[LDA] Au1 Ca2 Ge4 Pt3 in P-4m2, neutral boron at an interstitial site, 30-atom cell: D(E) averaged from about 0.4 eV below to about 0.4 eV above EF = 0.419 states/eV per atom